Simulation summary

We ran MGGAC on the AuAsTe4(010) surface (C2/m, No. 12) (4.2 Å thin film) and found that its work function Φ is 4.47 eV.
When the AgS2(001) surface (Pa-3, No. 205) (9.2 Å thin film) is calculated with vdW-DF-cx, the work function Φ is 5.11 eV.
When a slab cut parallel to the (010) plane of CaPtGa2 (~10 Å thick, outermost Ca replaced by Sr) is calculated with PBEsol+SOC, the work function Φ is 2.36 eV.
When the AgPS(100) surface (Pnma, No. 62) (17.7 Å thin film) is calculated with LDA, the work function Φ is 4.78 eV.
We ran HSE12+SOC on the TaRhCoZn(100) surface (I-4m2, No. 119) (8.0 Å thin film) and found that its work function Φ is 4.52 eV.
When the BaPd2SnSb(010) surface (P2_1/m, No. 11) (7.0 Å thin film) is calculated with HISS, the work function Φ is 3.65 eV.
We ran vdW-DF2 on the KCoCl3(10-10) surface (P6_3/mmc, No. 194) (11.8 Å thin film) (remark: doubtful) and found that its work function Φ is 5.10 eV.
When the CaCu3(11-20) surface (R-3m, No. 166) (4.1 Å thin film) is calculated with optB88-vdW, the work function Φ is 3.78 eV.
We ran AM05 on the TiCoNiCu(110) surface (P4mm, No. 99) (8.4 Å thin film) and found that its work function Φ is 4.17 eV.
We ran HISS on the Au2Ga2Sn(0001) surface (P6_3/mmc, No. 194) (12.8 Å thin film) and found that its work function Φ is 4.18 eV.
We ran HSE on the YSc4Pd5(110) surface (P4/mmm, No. 123) (9.4 Å thin film) and found that its work function Φ is 3.39 eV.
We ran r2SCAN+SOC on the BaSrIrGa(11-20) surface (R3m, No. 160) (6.5 Å thin film) and found that its work function Φ is 2.62 eV.
When a slab cut parallel to the (100) plane of Cu8Al (t_film ≈ 8 Å, surface ∥ parent {110}_cubic) is calculated with LDA (remark: doubtful), the work function Φ is 4.86 eV.
We ran GGA-PBEsol on a neutral missing sulfur atom (Va_S) (next to 1 Hf and 2 V) in a sheet of Hf2VS4Te2 (cell size N_atoms = 27) and found that its work function Φ is 4.94 eV.
We ran vdW-DF on the Sr2LaTe3(11-20) surface (P-3m1, No. 164) (9.2 Å thin film) and found that its work function Φ is 2.59 eV.
When the chromium diboride(11-20) surface (R-3m, No. 166) (8.7 Å thin film) is calculated with TM (remark: doubtful), the work function Φ is 5.03 eV. Experiment gives CrB2 (P6/mmm) a work function of 3.36 eV (thermionic constant term, thermionic emission).